{"compound": "formation of HF* and Al* from AlF* and H* on the Al-terminated Al₃Ti (110) facet", "method": "harmonic transition-state theory on r²SCAN+rVV10//rev-vdW-DF2", "remark": "the same calculation in rev-vdW-DF2 missed its lab check on barriers; a lower path, on which other bonds change too, may exist", "base-10 logarithm of the per-site forward rate constant in s⁻¹ at 200 °C and unit coverages": -10.0, "base-10 logarithm of the per-site forward rate constant in s⁻¹ at 300 °C and unit coverages": -5.9, "base-10 logarithm of the per-site forward rate constant in s⁻¹ at 400 °C and unit coverages": -3.1, "log₁₀(k_−1/s⁻¹), reverse step, per site with θ = 1 for each reacting adsorbate, T = 300 °C": 9.1}
{"compound": "α-quartz SiO2", "space_group": "P3221", "system": "Al on Si's site next to interstitial H, charge +1, spin 1/2, about C1 symmetry, nucleus: Si with 4 O at 1.59 to 1.67 Å, 1.67 Å from the atom with the most spin", "method": "HSE06", "remark": "HSE06, which gave the structure, may spread the hole too far", "local spin population from Voronoi analysis [electrons]": -0.012, "s-projected spin magnetization within the atom's PAW sphere [electrons]": -0.003, "l = 1 component of the spin population in the atom's PAW sphere [electrons]": -0.008, "d-projected spin magnetization within the atom's PAW sphere [electrons]": -0.004}
{"compound": "clean W(110)", "system": "bis(tert-butylimido)bis(dimethylamido)molybdenum adsorbed on a full inhibitor layer of pyridine (bound by pyridine → C5H4N* + ½ H2; 4.7 per nm²), 1.48 nm² slab cell, gas phase at 10 Pa", "method": "transition-state theory on r²SCAN+rVV10", "remark": "not checked against measurements; with estimated vibrations", "log10(θ) at adsorption-desorption equilibrium for the intact molecule, 250 °C, reactions ignored": -9.6}
{"compound": "a-InGaZnO (In:Ga:Zn = 1:3:6)", "system": "O atom (neighbours Zn at 1.96 Å (which has 4 O), Zn at 1.97 Å (4 O), Zn at 1.98 Å (4 O), Zn at 2.10 Å (4 O); 2.47 Å from the defect) at interstitial H (charge 0; as H on metal; nearest metals Zn at 1.7 Å, In at 2.3 Å, Zn at 2.5 Å, Ga at 2.6 Å and Ga at 3.2 Å)", "method": "HSE06 on r²SCAN geometries", "remark": "a learned potential made the glass; the structure isn't a minimum in HSE06; this form is never the stable one in HSE06", "s-projected atomic spin population (PAW sphere) [electrons]": 0.005, "p contribution to the atom's net spin in its projector augmented-wave (PAW) sphere [electrons]": 0.069}
{"compound": "polar o-Hf₀.₅Zr₀.₅O₂ co-doped on the cation sublattice with Lu (12.5%) and Nb (12.5%)", "system": "cell relaxed to zero stress, single Hf₁₂Zr₁₂Lu₄Nb₄O₆₄ SQS, all units switched together through Pbcm, oxygen penetrating the cation planes", "method": "HSE06 on r²SCAN+rVV10 geometries", "calculated bandgap (at the transition state) [eV]": 4.54}
{"compound": "Y,Si-codoped polar orthorhombic (Pca2_1) ZrO₂ with Y on 6.25% and Si on 3.12% of the cation sites and compensating vacancies on 1.56% of the O sites", "system": "no applied stress, random alloy modelled by one Zr₂₉Y₂SiO₆₃ SQS, single-domain, axis convention: 1 the longest axis, 3 parallel to P on the fluorite-referenced branch", "method": "r²SCAN+rVV10", "remark": "not checked against measurements; functionals disagree widely", "d33 [pm/V]": -0.8, "d33,f of a substrate-clamped film along the c axis [pm/V]": -1.82}
{"compound": "gaseous BrCN⁻", "system": "doublet, anion of: cyanogen bromide", "method": "ωB97X-D3(BJ)", "vibrational zero-point energy [eV]": 0.161}
{"compound": "ruthenium (Ru)", "space_group": "P6₃/mmc, hexagonal", "system": "N interstitial, p(N₂) = 1 bar, compound formation neglected", "method": "r2SCAN", "remark": "this method missed its lab check on heats of solution", "log₁₀ solubility of N (N/host atomic ratio) at 100 °C": -29.1, "log₁₀ solubility of N (N/host atomic ratio) at 400 °C": -18.1, "log₁₀ solubility of N (N/host atomic ratio) at 800 °C": -13.0}
{"compound": "wurtzite-structure ZnO", "system": "(0001) film, equibiaxial strain +1% (tensile positive)", "method": "r²SCAN+rVV10", "remark": "this method missed its lab check", "high-frequency relative permittivity ε∞ perpendicular to c": 4.41, "high-frequency relative permittivity ε∞ along c": 4.42}
{"compound": "RuHF₂ + F⁺ + 2e⁻ channel in the electron ionization of gas-phase RuHF₃", "method": "CCSD(T)//ωB97X-D3(BJ)", "remark": "not checked against measurements; a ground state's spin is unsure", "thermochemical threshold at 0 K [eV]": 20.44}
{"compound": "ZrO₂ with the monoclinic P21/c structure, Gd acceptors on 12.5% of the cation sublattice, O-site vacancies (3.12%) providing charge compensation", "system": "on a (001) polar-phase template at -2% epitaxial strain, in its own energetically favored orientation, one Zr₂₈Gd₄O₆₂ quasirandom configuration", "method": "PBEsol", "remark": "not checked against measurements", "mean static dielectric constant at fixed strain": 19.5, "clamped static out-of-plane κ for the long axis along the film normal and the 2-fold axis in the film plane": 17.2, "one third of the trace of the optical dielectric tensor": 5.18, "smallest principal component of the clamped static dielectric tensor": 17.0, "median principal value of the static relative permittivity tensor, constant strain": 20.2, "maximum principal value of the clamped static dielectric tensor (constant strain)": 21.4}
{"compound": "α-gallium oxide", "system": "Na-for-Ga substitution, atoms exchanged with reservoirs of the pure elements", "method": "r²SCAN with HSE06 band edges", "remark": "not checked against measurements", "formation energy (EF = Eg/2) [eV]": 3.69, "most stable charge state with the Fermi level at midgap [e]": -2}
{"compound": "monoclinic HfO2", "space_group": "P21/c", "system": "Na on Hf's site, net spin 1 μB at charge -2 and 0 μB at charge -3", "method": "HISS", "remark": "one charge is never the lowest (negative U); such barriers missed their lab check, and real ones can be far lower", "classical electron capture barrier at charge -2 from the configuration coordinate diagram [eV]": 1.16, "Marcus barrier for electron capture in charge state -2 [eV]": 1.38}
{"compound": "silicon dangling bond with two Si neighbors and one O neighbor, near the interface of a ZrO₂/SiO₂ bilayer on Si(001)", "system": "0.5 Å into the Si from interface 4, the lower (001) face of Si against SiO2, Fermi level at the VBM of Si, against H2 molecules", "method": "r2SCAN", "remark": "one site in one model; not checked against measurements", "formation energy relative to the H-passivated site (q = +1) [eV]": 1.35, "formation energy relative to the H-passivated site (q = 0) [eV]": 1.32, "formation energy relative to the H-passivated site (q = -1) [eV]": 2.15}
{"compound": "hydrogenated a-SiCN containing 39 atom % H (Si₃₆N₂₂C₂₈H₅₄ supercell)", "system": "reaction Si-CH3 + HBr → Si-Br + CH4 of one molecule with one Si-CH3 bond, at the bond with the lowest TS energy found", "method": "rev-vdW-DF2 on r²SCAN+rVV10 geometries", "remark": "barely checked against measurements; the glass is a bond-switching model; probably about 0.2 eV too low, to judge by coupled cluster on molecules; a higher saddle may lie on the way", "reaction barrier measured from the molecule's most stable state beside the bond [eV]": 0.68}
{"compound": "HfO2/SiO2 on Si(001)", "system": "O atom (bonded to 2 Si at 1.59 to 1.65 Å with an angle of 136°; 2.7 Å from the defect's centre; 0.6 Å into the amorphous SiO2 from the SiO2/HfO2 interface nearest the channel's upper face) at an O vacancy (charge 0; 2.7 Å into the amorphous SiO2 from the SiO2/HfO2 interface nearest the channel's upper face) in a stack", "method": "HSE06", "remark": "one small model of the interface", "q_IAO(O) in the ground state [e]": -0.90}